crystal, symmetry, system, method, average DOS within approximately ±0.2 eV of the Fermi level [states/eV per atom], energy relative to the unstrained structure [meV atom⁻¹], longitudinal stress in uniaxial tension (+) or compression (−) [GPa]
ordered TiSi0.75Ge0.25, P2/m, uniaxial strain ε = -0.75% along [100], PBE, 0.529, 0.359, -0.777